First-principles data

Formula; Symmetry; Functional; Remark; Calculated band gap [eV]
LaSrGe₄; I4̄m2; DFT (r2SCAN); -; 0.0
C₄H₆O₇Sr; P2₁; hybrid DFT (HSE06); -; 6.5
β-uranyl sulfate; -; hybrid DFT (HSE06); -; 4.2
SnLa₄S₃; I4/mmm; hybrid DFT (HSE06); -; 0.0
GdGa3(BO3)4; R32; hybrid DFT (HSE06); -; 6.7
K3AgF4; I4/mmm; hybrid DFT (HSE06); -; 4.4
SnPbZn₂Cs₄; Amm2; hybrid DFT (HSE06); -; 0.9
PtNaPS₄; I4/mcm; hybrid DFT (HSE06); -; 2.6
PbSr₃Te₄; Pmmm; hybrid DFT (HSE06); -; 2.2
barium pyroarsenate; P1̄; hybrid DFT (HSE06); -; 5.6
NiSr₂O₃Cl; P4/nmm; hybrid DFT (HSE06); -; 0.0
AgTmBaSe₃; Cmcm; r2SCAN+rVV10; 4f levels left out; 1.6